Q: What does r2SCAN meta-GGA give for SrRu₂B₂ in Fddd, #70?
A: The magnetic moment is 0.00 μB per atom.